a shorted capacitor of wurtzite Al0.67Sc0.33N (0001) on Pt(111) and under Pd(111), 8 cation planes thick, ordered alloy with zigzag chains of the rarer cation, fcc Pt and fcc Pd strained to fit the film, abrupt single-domain model, polarized away from the top interface, at the interface that the polarization points toward by r2SCAN+rVV10 (remark: not checked against measurements) → areal density of contacts between aluminum in the film and platinum in the electrode 10.9 per nm², smallest interatomic separation between film-side Al and electrode-side Pt 2.52 angstrom, average length of interfacial contacts between Al atoms of the film and Pt atoms of the electrode 2.71 angstrom, areal density of contacts between scandium in the film and platinum in the electrode 14.5 per nm², smallest interatomic separation between film-side Sc and electrode-side Pt 2.69 angstrom, average length of interfacial contacts between Sc atoms of the film and Pt atoms of the electrode 3.14 angstrom